When La- and Ta-codoped o-Hf₀.₅Zr₀.₅O₂ (Pca2₁), La at 6.25% and Ta at 6.25% of the cation sublattice ((001) film, +2% biaxial strain, one Hf₁₄Zr₁₄La₂Ta₂O₆₄ SQS) is calculated with r2SCAN+rVV10, the average volume per cation is 35.11 Å3, the ⟨δ_polar⟩ of the anions from fluorite sites is 0.248 angstrom and the mean in-plane stress (tensile positive) is 7.4 GPa.